Q: What does r2SCAN+rVV10 give for Sb2O3F3 (Amm2)?
A: The plasma frequency for light polarized along a is 2.75 eV, the intraband plasma frequency for b-axis polarisation is 2.16 eV, the c-axis plasma energy ħω_p is 3.63 eV and the free-carrier plasma frequency along the direction where it is highest is 3.63 eV.

Task: estimate the r2SCAN+rVV10 result for Au2HgZn2 (I4/mmm).
Answer: plasma frequency for light polarized along a 9.07 eV, intraband plasma frequency for b-axis polarisation 9.07 eV, c-axis plasma energy ħω_p 7.22 eV and free-carrier plasma frequency along the direction where it is highest 9.07 eV

Q: What does r2SCAN+rVV10 give for TaAu2 (Cmcm)?
A: The plasma frequency for light polarized along a is 2.39 eV, the intraband plasma frequency for b-axis polarisation is 2.69 eV, the c-axis plasma energy ħω_p is 5.80 eV and the free-carrier plasma frequency along the direction where it is highest is 5.80 eV.

Q: What does r2SCAN+rVV10 give for Ge4S5 (C2/m)?
A: The plasma frequency for light polarized along a is 2.62 eV, the intraband plasma frequency for b-axis polarisation is 3.48 eV, the c-axis plasma energy ħω_p is 3.06 eV and the free-carrier plasma frequency along the direction where it is highest is 3.49 eV.

Task: estimate the r2SCAN result for GaS2 (R3m).
Answer: plasma frequency for light polarized along a 3.17 eV, intraband plasma frequency for b-axis polarisation 3.17 eV and c-axis plasma energy ħω_p 0.20 eV

Task: estimate the r2SCAN+rVV10 result for HgGa2 (P-3m1).
Answer: plasma frequency for light polarized along a 9.85 eV, intraband plasma frequency for b-axis polarisation 9.85 eV, c-axis plasma energy ħω_p 8.54 eV and free-carrier plasma frequency along the direction where it is highest 9.85 eV

Task: estimate the r2SCAN+rVV10 result for ScTa2S6 (P-31m).
Answer: plasma frequency for light polarized along a 1.56 eV, intraband plasma frequency for b-axis polarisation 1.56 eV, c-axis plasma energy ħω_p 1.22 eV and free-carrier plasma frequency along the direction where it is highest 1.56 eV

Task: estimate the r2SCAN+rVV10 result for CuTe3 (Im-3m).
Answer: plasma frequency for light polarized along a 6.81 eV, intraband plasma frequency for b-axis polarisation 6.81 eV, c-axis plasma energy ħω_p 6.81 eV and free-carrier plasma frequency along the direction where it is highest 6.81 eV